r²SCAN predicts that the (10-10) surface of LiMgIn (P3m1) (remark: perhaps lowered by a distortion) has an E_surf of 0.60 J m-2. the Boltzmann equation for a metal (r2SCAN, scaled by Ziman's formula, with PBEsol's spin-orbit correction) gives Lu2BC2 (#139) a phonon-limited resistivity at 77 K from the Ziman formula (r2SCAN, including any spin-orbit correction) of 2.53 micro-ohm cm. HSE predicts that NaB3H8 (#59) has a calculated minimum direct band gap of 6.22 eV. HSE gives SrBi2Ta2O9 (#139) a calculated VBM–CBM gap of 3.70 eV. Experiment gives SrBi2Ta2O9 (Cmc21) a band gap of 3.94 eV (photoconductivity). Boltzmann equation in r2SCAN, with Sb's mass set to 20 predicts that SbO2F (#9) (temperature: 300, mass of: Sb, mass: 20.0) has an orientation-averaged phonon thermal conductivity at 300 K from the Boltzmann transport equation using r²SCAN and a modified mass for one element of 14.26 W m-1 K-1, a lattice thermal conductivity along the most conductive direction at 300 K (BTE, r2SCAN, atomic mass of one element changed) of 20.12 W m-1 K-1, a κ_lat along the lowest-conductivity axis (T = 300 K, BTE, r²SCAN, mass of one atomic species changed) of 10.81 W m-1 K-1, a ratio of κph along the most conductive direction to that along the least conductive at 300 K with one element assigned a different mass (Boltzmann transport, r²SCAN meta-GGA) of 1.86, a r2SCAN BTE isotope-pure κph at T = 300 K, averaged over directions, with one element assigned a different mass of 14.28 W m-1 K-1 and a mean phonon Γ/ω at 300 K (r2SCAN BTE, atomic mass of one species altered) of 1.40 %. r2SCAN+rVV10 gives LaMg2Bi2 (#164) a magnetic moment of 0.00 μB per atom. HSE predicts that moganite (SiO2) has a calculated VBM–CBM gap of 7.77 eV. Experiment gives SiO2 (phase not stated) a band gap of 8.8 eV (approximate value). r2SCAN with the gap of HSE06, with independent particles gives AgInGeSe4 (#82) a maximum refractive index over all polarization directions at a wavelength of 1310 nm of 2.83. r²SCAN gives the (221) surface of Ca5Ga6O14 (Cmc21) an E_surf of 1.22 J m-2. r²SCAN predicts that the (101) surface of Fe5Ga2Si (I4/mmm) has an E_surf of 1.79 J m-2. r²SCAN gives Ca2GeO4 (#164) a formation energy of -2.72 eV atom⁻¹. r2SCAN, with independent particles gives B2 ScPt (Pm-3m) a film k at 193 nm of 2.70, an index of refraction of the film at 193 nm of 1.60 and an absorber thickness for OD = 3 at λ = 193 nm of 40 nm. r²SCAN gives orthorhombic Gd2TiO5 a shear modulus μ of 66 GPa and a Young modulus of 172 GPa. r²SCAN predicts that Th2Pd (#140) has a bulk modulus of 86 GPa. r2SCAN+U gives GaTaO4 (#109) a V/N of 10.8 Å^3/atom. LDA predicts that PaIn (#123) has a calculated VBM–CBM gap of 0.00 eV. Boltzmann equation in the hybrid HSE06 predicts that spinel Ni2GeO4 has a relative weight of the Wigner coherence term in κ_lat at 300 K (BTE with the HSE06 hybrid functional) of 1.78 % and a HSE06 average phonon linewidth-to-frequency ratio at 300 K of 1.1 %. time-dependent r2SCAN gives Si2BAs (#122) a main peak position of the TDDFT energy-loss function of 18.8 eV. Boltzmann equation in PET-MAD, on a structure that the potential relaxed and DFT didn't predicts that AgIn2AsSe2 (#119) (temperature: 300) (remark: without scattering by electrons) has a κL along b at 300 K (BTE, MLIP) of 1.64 W m-1 K-1 and a lattice thermal conductivity along [001] at 300 K obtained by solving the BTE with MLIP force constants of 0.83 W m-1 K-1. r²SCAN gives ScInO3 (#194) a formation energy of -2.69 eV atom⁻¹. r²SCAN predicts that RbPt4Sn12 (Im-3) has a bulk modulus of 79 GPa. a photodiode's simulation (drift-diffusion, with HSE06's gap and AMSET on r2SCAN's bands) gives Nb3SBr6Cl (#156) a photodiode cut-off frequency of 0.16 GHz, a bandwidth-efficiency product of 0.16 GHz, a photodiode saturation current density of 5.3 A/cm² and a quantum efficiency at a wavelength of 355 nm of 100 %. r²SCAN gives the (20-21) face of Fe6Si2B (#189) an E_surf of 2.26 J m-2. r²SCAN gives the (10-14) surface of UZrC2 (R-3m) a work function of 2.54 eV.